Calculated properties

## rhombohedral cesium lead antimonide (CsPbSb) (R3m, rhombohedral)
DFT-LDA results
remark: doubtful: it includes the strain energy of another functional's geometry
formation enthalpy: -0.3 eV per atom

## monoclinic cesium sodium gold bromide (CsNa₂Au₃Br₆) (C2/m, monoclinic)
GGA-PBEsol results
formation enthalpy: -0.9 eV per atom

## In2Au2Sn (P-3m1)
r²SCAN results
formation enthalpy: -0.2 eV per atom

## tetragonal strontium palladium phosphide (SrPd₂P₂) (I4/mmm, tetragonal)
SOGGA results
formation enthalpy: -0.9 eV per atom

## tetragonal Cu-Ni-Sn compound CuNiSn (P4/nmm, tetragonal)
r²SCAN results
formation enthalpy: 0.0 eV per atom

## orthorhombic GeSi₅ (Imm2, orthorhombic)
PET-OMAD-S (machine-learned potential) results
formation enthalpy: 0.0 eV per atom

## HfTi2Mg (P4/mmm)
DFT-LDA results
formation enthalpy: 0.1 eV per atom

## Ta2AgAl5 (P4/mmm)
BEEF-vdW results
formation enthalpy: -0.1 eV per atom

## Ti6PdSn (Pm-3)
r2SCAN+SOC results
formation enthalpy: -0.3 eV per atom

## triclinic Sn₂Pb₃GeTe₆ (P1, triclinic)
GGA-PBEsol results
formation enthalpy: -0.3 eV per atom

## orthorhombic ordered Mg₀.₇₅Cd₀.₂₅S (Cmmm, orthorhombic)
TPSS results
formation enthalpy: -1.3 eV per atom

## WRuAg2 (Cmcm)
optB88-vdW results
remark: doubtful: it includes the strain energy of another functional's geometry
formation enthalpy: 0.5 eV per atom

## rhombohedral cesium rubidium lanthanum iodide (CsRb₂LaI₆) (R3, rhombohedral)
SevenNet-0 (machine-learned potential) results
formation enthalpy: -1.7 eV per atom

## rhombohedral niobium molybdenum sulfide (NbMo₃S₈) (R3m, rhombohedral)
HSE06+D3(BJ) results
formation enthalpy: -1.1 eV per atom

## tetragonal SrSO₄ (I4₁/amd, tetragonal)
AM05 results
remark: doubtful: it includes the strain energy of another functional's geometry
formation enthalpy: -2.1 eV per atom
experiment: SrSO4 (celestite, Pnma): formation enthalpy = -2.496 eV/atom (298 K)

## tetragonal Ag-Sn-Bi compound Ag₄SnBi (P4/mmm, tetragonal)
GGA-PBEsol results
formation enthalpy: 0.1 eV per atom

## rhombohedral calcium silver aluminum germanide (CaAgAl₄Ge₂) (R3̄m, rhombohedral)
r2SCAN+rVV10+SOC results
formation enthalpy: -0.3 eV per atom

## Ti5Ru (P4/mmm)
OFR2 results
formation enthalpy: -0.2 eV per atom

## tetragonal Zr-Au-Zn compound ZrAu₄Zn₃ (P4/mmm, tetragonal)
PET-OMAD-S (machine-learned potential) results
formation enthalpy: -0.3 eV per atom

## tetragonal rubidium lithium selenide (RbLiSe) (P4/nmm, tetragonal)
GGA-PBEsol results
formation enthalpy: -1.2 eV per atom

## CaMg3P2N6 (P1)
r²SCAN results
formation enthalpy: -1.1 eV per atom

## monoclinic CdPSeTe₂ (C2/m, monoclinic)
r2SCAN+D3(BJ) results
formation enthalpy: -0.2 eV per atom

## Pd6In3Tl2Ga (Cmmm)
GGA-PBEsol results
formation enthalpy: -0.4 eV per atom

## monoclinic Zr-Ta-V compound ZrTaV₁₀ (C2/m, monoclinic)
HSE results
remark: doubtful: it includes the strain energy of another functional's geometry
formation enthalpy: 0.1 eV per atom